OH/H-terminated GaN(10-10) (one OH per surface Ga, one H per surface N), etch step *Ga + *OH + HCl(g) → *Ga-Cl + H2O(g) (HCl turning OH into H2O), 0.99 nm² supercell
functional: rev-vdW-DF2//r2SCAN+rVV10
remark: not checked against measurements; a higher saddle may lie on the way; the saddle covers only a later part of the step
energy barrier measured from the path's initial state: 0.23 eV
transition-state energy minus the sum of the isolated reactant energies: -0.59 eV
effective barrier (largest energy rise from an earlier to a later state along the pathway, including desorption): 0.54 eV

non-crystalline Al2O3 with 7.2 surface OH groups per square nanometer, reaction O-H* + MoCl5 → O-MoCl4* + HCl at a full inhibitor layer of butyltrihydroxysilane (bound by Si(nBu)(OH)3 + OH* → SiC4H11O3* + H2O; 3.6 per nm²), less one molecule per cell,, 1.11 nm² supercell, gas pressure 10 Pa
functional: transition-state theory on HSE06-D3(BJ)//r2SCAN+rVV10
remark: not checked against measurements; an unconfirmed saddle; one patch of a glass that a learned potential made; the reference layer relaxed to a lower form; the slab has a lower form; with estimated vibrations
Arrhenius E_a of the reaction from the adsorbed state at 400 °C: 0.18 eV
log10 of the first-order rate constant for reaction of the adsorbed species, in s⁻¹, at 400 °C: 11.8
log10 of the reaction probability per surface collision at 400 °C: 0.0

clean CoSi2(111) with the surface stacking sequence Si/Co/Si, C atom (bonded to 3 H and Si; one of 3 alike) of intact adsorbed SiMe3(OMe), adsorbate coverage of 0.91 per nm²
functional: r2SCAN+rVV10
bond distance R(C–H): 1.09 Å
bond distance R(C–Si): 1.85 Å
height above the topmost non-hydrogen atom of the adsorbate-free surface: 3.3 Å

amorphous In-Ga mixed oxide with a molar In-to-Ga ratio of 3:1, In atom (bonded to 6 O; 3.95 Å from the defect) at an O vacancy (charge +2; the missing O was bonded to 3 In; nearest metals In at 2.3 Å, In at 2.4 Å, In at 2.5 Å, In at 2.8 Å and Ga at 3.7 Å)
functional: r²SCAN
remark: not checked against measurements; a learned potential made the glass; without the cell's charged background, about 0.2 eV higher per unit of positive charge; with the core hole its sign may differ
initial-state ΔBE(In 1s) vs. the In mean in the defect-free film: -0.13 eV
initial-state contribution to the In 1s binding energy shift, referenced to the same atom with no defect present: 0.34 eV

clean amorphous InGaZnO4 surface, reaction H2 → H* + H* (dissociative adsorption), 1.16 nm² surface cell
functional: rev-vdW-DF2//r2SCAN+rVV10
remark: r2SCAN+rVV10 missed its lab check on barriers; one patch of a glass that a learned potential made
E_a (from the adsorbed state): 0.19 eV
energy of the activated complex with the isolated reactants taken as zero: 0.03 eV

coherently strained Cu film on bare ZrN(100)
functional: rev-vdW-DF2
remark: the same calculation in r2SCAN+rVV10 missed its lab check on wetting
wetting energy per atom for monolayer 1 (relative to unstrained bulk metal, negative if wetting is favorable): 0.99 eV
energy change per atom on transferring metal from its unstrained bulk to monolayer 2: -0.43 eV
energy change per atom on transferring metal from its unstrained bulk to monolayer 3: 0.25 eV
formation energy of the first monolayer per unit area, from the bulk metal and the bare substrate: 1.52 J/m^2
monolayer binding energy per adatom, relative to atoms in vacuum, for the first ML (> 0 if bound): 2.61 eV

MoCl3 + H⁻ channel of DEA to gaseous MoHCl3
functional: r2SCAN-D4//ωB97X-D3(BJ)
remark: not checked against measurements
thermodynamic threshold energy at 0 K: 1.82 eV

quartz (silica) (P3_221, #154), scandium substituting for silicon (Sc_Si), charge +1, spin 1, about C1 symmetry, nucleus: Si with 4 O at 1.61 to 1.66 Å, 1.66 Å from the atom with the most spin
functional: HSE06
remark: a lower, rearranged state exists
local spin population from Voronoi analysis: 0.002 electrons
s-projected spin magnetization within the atom's PAW sphere: -0.004 electrons
l = 1 component of the spin population in the atom's PAW sphere: -0.006 electrons
N_d↑ − N_d↓ in the atom's PAW sphere: 0.005 electrons

m-zirconia, interstitial fluorine (F_i), total magnetic moment 2 μB for q = +1 and 1 μB for q = 0, metastable configuration at q = 0
functional: r²SCAN
remark: the same atoms are lower as another defect; the host also self-traps holes; such energies were too low in their lab check
vertical photoionization energy for hole emission from charge state +1: 1.22 eV

two-atom system of uncharged Ne and Co in free space, minimum-energy electronic state among those found
functional: scalar-relativistic r2SCAN
highest occupied one-electron energy level at an internuclear separation of 0.45 Å: -6.11 eV
highest occupied one-electron energy level at an internuclear separation of 0.5 Å: -6.30 eV
highest occupied one-electron energy level at an internuclear separation of 0.6 Å: -5.97 eV
highest occupied one-electron energy level at an internuclear separation of 0.7 Å: -5.12 eV
highest occupied one-electron energy level at an internuclear separation of 0.8 Å: -5.01 eV
highest occupied one-electron energy level at an internuclear separation of 0.9 Å: -4.27 eV

bare W(110), reaction Ru(EtCp)(NC4H4) → Ru(EtCp)* + NC4H4* (Ru(EtCp)(NC4H4) = (ethylcyclopentadienyl)(pyrrolyl)ruthenium), 1.13 nm² cell
functional: optB88-vdW//r2SCAN+rVV10
remark: not checked against measurements
ΔE_r for forming the adsorbed products from the non-interacting reactants, with the surface annealed: -4.54 eV

bare Ru(0001), reaction H2 → H* + H*, 1.01 nm² cell, gas at 10 Pa
functional: transition-state theory on r2SCAN+rVV10
remark: this method missed its lab check on barriers
log10 of the backward rate constant (s⁻¹) at 250 °C: 7.4
log10 of the reaction probability per surface collision at 250 °C: 0.0

aqueous conversion of [In(C6H5N3)(H2O)5]³⁺ (octahedral, singlet, ligand bound by 1 ring N, protonated at ring N) to [In(C6H5N3)(H2O)6]³⁺ (pentagonal bipyramidal, singlet, ligand bound by 1 ring N, protonated at ring N), balanced by liquid water; ligand, in any protonation state: benzotriazole
functional: r2SCAN-D4/SMD//B3LYP-D4 with no outer waters
remark: not checked against measurements
standard-state Gibbs free energy change (25 °C): 14.5 kJ/mol

amorphous indium gallium zinc oxide with an atomic ratio of In:Ga:Zn = 2:2:1, O atom (bonded to 3 Ga at 1.85 to 2.05 Å), defect-free, melt-quenched sample 3
functional: HSE06 on r2SCAN geometries
remark: such values missed their lab check; a learned potential made the glass
electric quadrupole coupling constant C_Q of the O-17 nucleus: 5.64 MHz

clean (001) face of TiSi2 in the C54 structure, N atom (bonded to C and N, and to Ti of the surface) of intact adsorbed benzotriazole, adsorbate coverage of 0.64 per nm²
functional: RPBE ΔSCF on r2SCAN+rVV10 geometries
remark: not checked against measurements; the thin slab distorts; the surface is metastable, as it has a lower form
core-level N 1s binding-energy shift (relative to N bonded to N and C in gaseous benzotriazole, after adding the adsorbate-free surface's work function): -2.36 eV

gas-phase reaction MoOF4 + Si(NH2)4 → MoO(NHSi(NH2)3)F3 + HF, second reactant: a molecular model of an amino group; surface modeled: silicon nitride
functional: PBE0-D3(BJ)//ωB97X-D3(BJ) (ωB97X-V for some structures)
remark: not checked against measurements; the new group bends back onto the metal, which a surface may not allow
molar reaction enthalpy Δ_rH at T = 298 K: -22.9 kJ/mol

Si0.5Ge0.5(100)(2×1) at 1 ML Cl coverage (one Cl on each dimer atom), reaction GeH4 → GeH3* + H*, 1.22 nm² supercell, gas pressure 10 Pa
functional: transition-state theory on ωB97M-V//r2SCAN+rVV10
remark: r2SCAN+rVV10 missed its lab check on sticking probabilities; one random arrangement of the alloy; with estimated vibrations
log10 of the first-order rate constant for reaction of the adsorbed species, in s⁻¹, at 250 °C: -8.2

the aqueous cleavage of the Si-O bond of SiF3-OSi(OH)3 (a cluster model of SiO2) by water (helped by H2SO4), 3 further explicit waters, etchant at 1 mol/L, its parts already together, associative path
functional: ωB97M-V/C-PCM//B3LYP-D4
remark: this method missed its lab check
largest free energy barrier at 25 °C measured from the reactants or any preceding minimum: 64.0 kJ/mol
log10 of the pseudo-first-order Eyring rate constant per bond in s⁻¹ at 25 °C and 1 mol/L preassociated etchant: 1.6

clean NiAl(110), surface Al atom (bonded to 6 Ni and 4 Al, and to Co of the adsorbate; level with the adsorbate-free surface's top heavy atom) beside intact adsorbed Co(CO)3(NO), adsorbate coverage of 1.08 per nm²
functional: r2SCAN on r2SCAN+rVV10 geometries
Al Bader charge (ground state): 1.71 e
Bader charge of Al with the core hole (hole charge included): 0.06 e

two-atom system of uncharged H and Cd in free space, lowest-lying state found, measured from the free-atom dissociation limit
functional: scalar-relativistic Hartree-Fock
remark: not checked against measurements
two-body interaction energy at 0.05 Å separation: 9011.9 eV
two-body interaction energy at 0.07 Å separation: 5629.0 eV
two-body interaction energy at 0.1 Å separation: 3274.7 eV
two-body interaction energy at 0.125 Å separation: 2262.5 eV
two-body interaction energy at 0.15 Å separation: 1644.0 eV
two-body interaction energy at 0.2 Å separation: 972.4 eV

WOF surface species on an WSi2(112) slab (tetragonal, Si-terminated)
functional: r2SCAN+rVV10//rev-vdW-DF2
remark: the same calculation in rev-vdW-DF2 missed its lab check
adsorption energy E_ads (negative = bound): -6.12 eV
E_f (vs. W(s), HF(g), H2O(g), H2(g)): -2.01 eV

amorphous Si3N4 with 4.3 NH2 and 4.3 NH per 100 Å² of surface, reaction [C6H4N3]* + Ru(EtCp)2 → EtCp* + [C6H4N3]Ru(EtCp) (Ru(EtCp)2 = bis(ethylcyclopentadienyl)ruthenium) at a full inhibitor layer of benzotriazole (bound by benzotriazole + NH2* → C6H4N3* + NH3; 3.4 per nm²), 1.16 nm² surface unit cell
functional: HSE06-D3(BJ)//r2SCAN+rVV10
remark: not checked against measurements; from a constrained structure, not a true saddle; its edge-sharing tetrahedra may be unusually reactive; one patch of a glass that a learned potential made; the slab has a lower form
transition-state level, with the zero of energy at the separated reactants: 8.60 eV
E_a from the adsorbed state: 9.34 eV

amorphous indium gallium zinc oxide with an atomic ratio of In:Ga:Zn = 10:1:1, O atom (neighbours Ga at 1.85 Å (which has 5 O), In at 2.13 Å (5 O), In at 2.20 Å (5 O), In at 2.21 Å (6 O); 2.43 Å from the defect) at interstitial H (charge -1; as H on metal; nearest metals In at 2.0 Å, In at 2.0 Å, In at 2.5 Å, In at 3.0 Å and Zn at 3.1 Å)
functional: HSE06 ΔSCF on r2SCAN geometries
remark: not checked against measurements; a learned potential made the glass; usually not the lowest form at this charge; without the cell's charged background, about 0.2 eV higher per unit of positive charge
XPS chemical shift ΔE_b of the O 1s level relative to its mean in the defect-free film: -0.05 eV

Pt5CdAs (P4/mmm, #123), structure optimized with r2SCAN
functional: PBEsol + Boltzmann transport with a constant relaxation time
remark: the same calculation in r2SCAN missed its lab check on Hall coefficients for a constant mean free path
ordinary Hall coefficient for B ∥ a and ω_cτ ≪ 1 at 295 K (R_H < 0 for electrons): 3.00 ×10⁻¹⁰ m³/C
low-field ordinary R_H (295 K, H ∥ c): 1.22 ×10⁻¹⁰ m³/C
ordinary Hall coefficient R_0 in the weak-field limit at 295 K, averaged over directions (negative for electron-like carriers): 2.41 ×10⁻¹⁰ m³/C

perovskite calcium titanate (Pnma, #62)
functional: r2SCAN+rVV10 with PBEsol's Born charges and ε∞
remark: this method missed its lab check; a very soft mode makes the permittivity uncertain along one axis; functionals disagree over twofold along one direction; the soft mode is very sensitive to the pseudopotentials; r2SCAN+rVV10 overestimates undoped CaTiO3's permittivity
static dielectric constant (at 0 K): 491.0

clean m-HfO2(-111) surface with an adsorbed Co_3 cluster, lowest-energy geometry found, no chemical reaction with the support
functional: rev-vdW-DF2
remark: the same calculation in r2SCAN+rVV10 missed its lab check
formation energy per atom relative to the bulk metal: 2.08 eV
E_b = (E_slab + n E_atom − E_cluster/slab)/n: 3.09 eV

carbon (C) (Fd-3m, #227), substitutional oxygen impurity (O_C), charge +2, atom: O with 4 C at 1.67 Å, part of the defect
functional: r2SCAN ΔSCF
remark: such values missed their lab check; less sure, as charge may have moved towards the hole
O 1s BE shift referenced to the O_i defect with charge 0: 4.40 eV
final-state relaxation contribution to the O 1s BE shift (reference: O interstitial at charge 0): -2.32 eV

amorphous ZrSiO4, one He atom
functional: r2SCAN on r2SCAN+rVV10 geometries
remark: not checked against measurements; a learned potential made the glass
median over 5 cells of the minimum solution energy (relative to the free gas, negative if bound): 0.06 eV

CH_ad → C_ad + H_ad on Al/Ir-terminated IrAl(110)
functional: harmonic transition-state theory on optB88-vdW//rev-vdW-DF2
remark: the same calculation in rev-vdW-DF2 missed its lab check on barriers; the surface itself rearranges
log10(k_f/s⁻¹) at 200 °C: 0.7
log10(k_f/s⁻¹) at 300 °C: 2.8
log10(k_f/s⁻¹) at 400 °C: 4.3
log10 of the reverse reaction rate per site in s⁻¹ at unit coverages and 300 °C: 4.8

amorphous SiBCN with 8% H (modelled as Si28B24N54C8H10), reaction Si-C + HF → Si-F + H-C of one molecule with one Si-C bond, at one 1.96 Å bond picked as typical, with the attacked Si bonded to 3 N and 1 C, and the leaving C to 1 B and 3 Si at angles of 80°, 108° and 134° to the bond
functional: PBE0-D3(BJ) on r2SCAN+rVV10 geometries
remark: the glass is a bond-switching model; this glass's gap and easiest reactions may be those of defects; the molecule splits at another bond first
calculated supercell band gap at Γ in the product state: 3.87 eV

the gas-phase dissociative ionization e⁻ + GaMeCl → GaCl + CH3⁺ + 2 e⁻
functional: B2GP-PLYP-D3(BJ)//ωB97X-D3(BJ)
remark: not checked against measurements
thermodynamic threshold energy at 0 K: 10.59 eV

GaN (P63mc) with Mg on 2.08% of the Ga sites (9.2×10²⁰ cm⁻³), periodic array of neutral dopants, at the undoped r2SCAN lattice, no spin-orbit coupling
functional: r²SCAN
remark: the same calculation in HSE06 missed its lab check
rigid-band blue shift of the absorption edge of the undoped host at the same hole density: 0.229 eV
optical effective mass of the undoped host at the same hole concentration in the rigid-band approximation: 1.46 m0
unscreened free-carrier plasma energy from rigid emptying of the undoped host's valence bands to the same hole concentration: 0.931 eV